Simulation summary

Formula; Symmetry; System; experiment; Theory; Remark; Result
fluorinated bixbyite In2O3(111), F areal density 3.4 × 10¹⁴ cm⁻²; -; reaction In(Me2amd)3* → In vacancy + In(Me2amd)3(g) (Me2amd = N,N'-dimethylacetamidinate) at a top In atom (originally bonded to 3 O and 3 F), cell area 1.78 nm²; -; HSE06-D3(BJ)//r2SCAN+rVV10; "not checked against measurements; a state may be metastable"; energy cost of releasing the etch product from the surface into the gas phase 3.48 eV
gas-phase reaction YCp2(OMe) → YCp2 + OMe; -; -; -; CCSD(T)//PBE0-D3(BJ); "not checked against measurements; the program warned about an electronic state"; bond strength as the dissociation enthalpy at T = 298 K 484.1 kJ mol⁻¹
gaseous W(CO)3; -; name: tricarbonyltungsten; -; ωB97M-V//ωB97X-D3(BJ); -; "W 5d character of the orbital vacated on vertical ionization 67 %; O 2p character of the orbital vacated on vertical ionization 21 %; C 2p character of the orbital vacated on vertical ionization 10 %; r_rms of the orbital vacated on vertical ionisation 1.8 angstrom"
2H-MoTe2; -; Hf-for-Mo substitution; -; r2SCAN+rVV10; -; "Bader charge on Hf for defect charge state q = -1 1.62 e; Bader charge on Hf for defect charge state q = -2 1.59 e"
cubic Sc2O3; -; Sc vacancy defect, lowest-energy structure taken separately for each charge; -; r2SCAN; not checked against measurements; "lowest principal value of the force dipole tensor at defect charge q = -3, Fermi level at the top of the valence band (positive when it dilates the crystal) 8.4 eV; intermediate principal double-force moment of the defect (elastic dipole, positive = expansive), charge -3, Fermi level at the top of the valence band 8.4 eV; largest principal value of the elastic dipole tensor in charge state -3 with the Fermi level at the VBM (positive for lattice expansion) 16.5 eV"
a 5-atom Sn cluster on bare Si(100), with buckled dimers (p(2×2)); -; lowest form found, unreacted with the surface; -; r2SCAN+rVV10; "this method missed its lab check; the flat form isn't level"; "Eb/n relative to isolated gas-phase atoms (positive = bound) 3.85 eV; binding energy relative to separate adsorbed clusters of 3 and 2 atoms (positive if bound) 0.19 eV"
silicon–gallium neutral-atom pair in isolation; -; pair energy minus the sum of the isolated-atom energies, lowest state found; -; scalar-relativistic PBE0; not checked against measurements; "interaction energy at a separation of 1.8 Å 0.480 eV; interaction energy at a separation of 2 Å -1.505 eV; interaction energy at a separation of 2.2 Å -2.321 eV"
reaction Al(dmap)(CH3)* → Al(dmap)* + CH3* on Cu(111); -; dmap: 1-dimethylamino-2-propoxide; -; rev-vdW-DF2; this method missed its lab check; activation energy from the adsorbed reactant 0.72 eV
wurtzite GaN with 16.7% B on the cation sublattice; -; (0001) thin film under +3% biaxial strain, one quasirandom Ga40B8N48 supercell; -; r2SCAN+rVV10; not checked against measurements; thickness-mode electromechanical coupling coefficient kt² 3.1 %
bare Co(0001); -; ordered monolayer of the sulfonic acid C18H38O3S (R-SO3H → RSO3* + ½ H2, R = octadecyl), 3.17 molecules per nm², 1 per cell; -; BEEF-vdW on rev-vdW-DF2 geometries; not checked against measurements; "reaction energy per molecule relative to the uncoated surface and gas-phase molecules (negative = favorable) -2.11 eV; work function of the surface without the monolayer 5.14 eV"
TaSi2; P6222; Ta on Si's site paired with one Si vacancy; -; r2SCAN; this method missed its lab check on diffusion in compounds; effective energy of formation of the defect at 300 °C, stoichiometric crystal 3.95 eV
outward diffusion of H at the stepped Mo(321) surface; -; the most weakly bound atom of an adsorbed layer of 14.4 H atoms/nm² (8 per cell), with the others left on the surface, from its most stable site up to 2.15 Å deep to that on the surface; -; RPBE on rescaled rev-vdW-DF2 geometries; not checked against measurements; effective barrier for the overall process, ZPE not included 0.00 eV
Fe_Mo with adjacent adsorbed H in monolayer 2H-MoS2 without substrate; -; -; -; rev-vdW-DF2; -; equilibrium charge state at midgap 0.00 e
gas-phase dissociation SiH3(OiPr)⁺ → SiH3⁺ + OiPr; -; -; -; ωB97M-V//ωB97X-D3(BJ); not checked against measurements; E_diss at 0 K 3.06 eV
gas-phase reaction HfCl4 + Si(OH)(OSiH3)3 → Hf(OSi(OSiH3)3)Cl3 + HCl; -; "second reactant: a molecular model of a lone silanol; surface modeled: silica"; -; ωB97X-D3(BJ); another of the model's groups binds in the highest saddle, which may lie too low; "activation entropy at 298 K and 1 bar relative to the separated reactants on the singlet surface -222.5 J/(mol K); change in zero-point energy on going from the free reactants to the singlet transition state -4.7 kJ mol⁻¹"
H-covered Ru(0001) (θ = 1 ML, fcc sites); -; "C atom (in C2H5O; bonded to 3 H and C) of reacted MeCHO (turned into C2H5O (with H from the slab, on Ru)), adsorbed at a surface density of 0.99 × 10¹⁴ per cm²"; -; PBEsol ΔSCF on r2SCAN+rVV10 geometries; "not checked against measurements; other products may be lower; the hole is probably overscreened in this small cell"; core-level C 1s binding-energy shift (relative to C bonded to 3 H and C in gaseous MeCHO, after adding the adsorbate-free surface's work function) -1.59 eV
beta-Ga2O3; #12; C-for-O substitution, lowest-energy structure taken separately for each charge; -; r2SCAN; not checked against measurements; "defect relaxation volume in charge state +4 at EF = E_VBM 9.5 Å³; relaxation volume for q = +4, EF at the CBM 38.4 Å³; dΔE_f/dε for (001) in-plane biaxial strain (positive in tension), q = +4, εF = 0 at the VBM -125 meV/%; strain derivative of the defect formation energy under uniaxial tension along [100], charge state +4, Fermi level at the VBM -43 meV/%"
Rh2O3(II); -; -; Rh2O3 (phase not stated): formation enthalpy = -383 kJ/mol (298 K); RPBE//rev-vdW-DF2; not checked against measurements; formation energy from the elements -0.49 eV atom⁻¹
Zr4CuP; P4/mcc; r2SCAN structure; -; r2SCAN + SOC + Boltzmann transport with a constant mean free path; not checked against measurements; "orbital magnetoresistance with the field perpendicular to the current (three-axis average, field × mean free path = 100 T nm) 5.1 %; orbital magnetoresistance with the field perpendicular to the current (three-axis average, field × mean free path = 1000 T nm) 110 %; orbital LMR at B × MFP = 100 T nm (mean of three axes) 2.1 %; orbital LMR at B × MFP = 1000 T nm (mean of three axes) 27 %"
gas-phase reaction Be(OiPr)2 → Be(OH)(OiPr) + propene; -; -; -; transition-state theory on ωB97M-V//PBE0-D3(BJ); not checked against measurements; "log10 of the high-pressure-limit unimolecular rate constant k∞ in s⁻¹ at 200 °C -15.8; log10 of the high-pressure-limit unimolecular rate constant k∞ in s⁻¹ at 300 °C -10.6; log10 of the high-pressure-limit unimolecular rate constant k∞ in s⁻¹ at 400 °C -7.0"
low-density non-crystalline InGaZnO4 (mass density 4.75 g/cm³); -; "O atom (bonded to 2 Ga and 1 Zn; 3.13 Å from the defect) at an O vacancy (charge +2; the missing O was bonded to 1 In, 1 Ga and 1 Zn; nearest metals In at 2.3 Å, Zn at 2.4 Å, Ga at 2.7 Å, Zn at 2.9 Å and Zn at 3.5 Å)"; -; r2SCAN; "not checked against measurements; a learned potential made the glass; includes a lasting rearrangement of the glass; without the cell's charged background, about 0.2 eV higher per unit of positive charge; with the core hole its sign may differ"; "O 1s BE shift (initial state only) vs. mean O BE of the defect-free film -0.32 eV; ΔEB(O 1s, initial state) with respect to the same site in the defect-free cell 0.26 eV"
In-Ga-Zn oxide (amorphous, 1:1:2 metal atomic ratio); -; O atom (bonded to 1 In, 1 Ga and 2 Zn at 1.88 to 2.31 Å), quenched sample no. 5, free of defects; -; LAK on r2SCAN geometries; "such values missed their lab check; a learned potential made the glass; the sign means little, as η is near 1"; ¹⁷O quadrupolar coupling constant C_Q -3.19 MHz
a free-standing (-111) film of 5 cation layers cut from monoclinic (P21/c) Hf0.5Zr0.5O2; -; Hf and Zr in alternate planes, with 2 H2O taken up on each face per 44 Å² cell; -; r2SCAN+rVV10; "not checked against measurements; sensitive to the arrangement of H"; "cation layer 1–2 spacing (numbering from the higher-E_vac side) 3.153 angstrom; cation layer 2–3 spacing (numbering from the higher-E_vac side) 3.159 angstrom; cation layer 3–4 spacing (numbering from the higher-E_vac side) 3.158 angstrom; cation layer 4–5 spacing (numbering from the higher-E_vac side) 3.152 angstrom"
alpha-Al2O3; R-3c; Ca on Al's site next to interstitial H, charge 0, C1 symmetry; -; PBEsol at r2SCAN's lattice; -; "H-O bond distance at the defect site 1.006 angstrom; H···O distance from the defect H atom to the nearest acceptor it points toward 1.738 angstrom"
cuprite Cu2O; -; Mn-for-Cu substitution, optimal growth conditions for doping, Mn at -3.22 eV and Cu at 0 eV on a chemical-potential scale where the pure elements are 0; -; r2SCAN with HSE06 band edges; not checked against measurements; "defect formation energy ΔHD,q (q = +1, EF = EV) 1.20 eV; defect formation energy ΔHD,q (q = 0, EF = EV) 2.61 eV; midgap formation energy 2.22 eV"
gas-phase reaction Al(CH3)3 + cyclo[OSiH2OSiH2] → Al(OSiH2OSiH2CH3)(CH3)2; -; "second reactant: a molecular model of a siloxane ring of two Si; surface modeled: silica"; -; r2SCAN-D4//ωB97X-D3(BJ); "not checked against measurements; the new group bends back onto the metal, which a surface may not allow"; 298 K reaction enthalpy -204.4 kJ mol⁻¹
w-AlN; -; O-for-N substitution complexed with an O-for-N substitution, lowest-energy structure taken separately for each charge; -; HSE06; not checked against measurements; "ΔE^f (q = -2, EF = Ev, hydrostatic, ΔV/V0 = -1.5%) 195 meV; ΔE^f (q = -2, EF = Ev, hydrostatic, ΔV/V0 = +1.5%) -204 meV; formation energy at -2% (001) biaxial strain relative to the unstrained crystal, charge state -2, Fermi level at the valence band maximum 761 meV; formation energy at +2% (001) biaxial strain relative to the unstrained crystal, charge state -2, Fermi level at the valence band maximum -861 meV; change in defect formation energy at -1% strain under uniaxial stress along [100] for charge state -2, most favorable orientation, Fermi level at the VBM 150 meV; change in defect formation energy at +1% strain under uniaxial stress along [100] for charge state -2, most favorable orientation, Fermi level at the VBM -153 meV"
monoclinic HfO2; -; In-for-Hf substitution, charge +1, spin 1, about C1 symmetry, nucleus: O with 2 Hf at 2.07 to 2.10 Å and 1 In at 2.08 Å, 2.77 Å from the atom with the most spin; -; r2SCAN on HSE06 geometries; a lower, rearranged state exists; "quadrupolar coupling constant χ of oxygen-17 -2.38 MHz; site spin magnetisation (Voronoi-cell integration) 0.097 electrons"
reaction NbH2(Cp)* → NbH(Cp)* + H* on Si-terminated NbSi2(10-12); -; -; -; optB88-vdW//rev-vdW-DF2; "this method puts whole depositions too far uphill; the surface itself rearranges"; surface reaction energy ΔE, each adsorbate in its own cell -0.18 eV
Ge(111)-Cl surface; -; reaction SiH3(g) + Cl* → SiH3Cl(g) (abstraction by a radical) at a surface Ge atom, surface supercell of 1.25 nm²; -; transition-state theory on r2SCAN+rVV10; this method missed its lab check on barriers; "log10 of the reaction rate per free site in s⁻¹ from the gas at 1 Torr and 300 °C 3.9; log10 of the reaction rate per free site in s⁻¹ from the gas at 1 Torr and 400 °C 4.0; log10 of the reaction rate per free site in s⁻¹ from the gas at 1 Torr and 500 °C 4.1"
Ti adatom on the Si/Ti-terminated (101) surface of FeB-type TiSi; -; bulk-terminated, minimum-surface-energy termination; -; PBEsol; "the same calculation in r2SCAN missed its lab check on pure metals' adatoms; a lower path may exist; uses lower magnetic states in which it wasn't relaxed"; "Em (∥ [010]) 1.26 eV; ΔEf + ΔEm for diffusive transport along [010], stoichiometric crystal at 300 °C 1.87 eV; migration barrier perpendicular to [010] 3.14 eV; Q⊥ (E_f + Em) for diffusion perpendicular to [010], stoichiometric crystal at 300 °C 3.76 eV"
bare β-Si3N4(0001); -; "surface Si atom (bonded to 3 N, and to N of the adsorbate; 0.2 Å below the adsorbate-free surface's top heavy atom; one of 2 alike) beside the adsorbed product of the step Hf(NEtMe)4 → Hf(NEtMe)3* + NEtMe*, coverage 0.67 per nm²"; -; r2SCAN ΔSCF on r2SCAN+rVV10 geometries; "its lab check passed, but had no case like this; the surface is metastable, as it has a lower form; the product may have lower forms"; "BE(Si 2p3/2) relative to E_vac of the surface prior to adsorption (single-line experimental calibration) 107.28 eV; Si 2p3/2 binding energy shift relative to the substrate peak 0.47 eV; Si 2p3/2 XPS shift due to initial-state effects, measured from the substrate's own peak 0.58 eV; final-state term of ΔEB(Si 2p3/2) relative to the substrate peak -0.11 eV"